[HISS] tetraberyllium boride (Be4B) (space group #129), (100) slab, 8.3 Å thin film: density of states within about 0.2 eV of the Fermi level = 0.143 states/eV per atom
[LDA] (111) B1 Ni6 Sc2 surface (space group #225), 13.0 Å thin film: density of states within about 0.2 eV of the Fermi level = 0.444 states/eV per atom
[PBEsol] (001) In1 N1 Zr2 surface (space group #63), 6.9 Å thin film: density of states within about 0.2 eV of the Fermi level = 0.714 states/eV per atom
[PBEsol] Al2 Ni1 (space group #139): density of states within about 0.2 eV of the Fermi level = 0.396 states/eV per atom
[PBEsol] Ni5Sn (space group Cmmm), (100) surface, 3.7 Å film: density of states within about 0.2 eV of the Fermi level = 1.531 states/eV per atom, spin polarisation near the Fermi level = -56.22 %, largest spin moment on one atom = 0.533 μB
[PBEsol] (110) Co1 Fe2 Mn1 Ni2 surface (space group #99), 6.9 Å thin film (remark: doubtful): density of states within about 0.2 eV of the Fermi level = 1.245 states/eV per atom
[r2SCAN] Ba1 Ni1 Si1, (001) surface slab, ca. 8 Å thick, in the ordered crystal's own setting: density of states within about 0.2 eV of the Fermi level = 0.743 states/eV per atom
[PBEsol] (010) C1 Ge6 Si1 surface (space group #8), 9.4 Å thin film: density of states within about 0.2 eV of the Fermi level = 0.236 states/eV per atom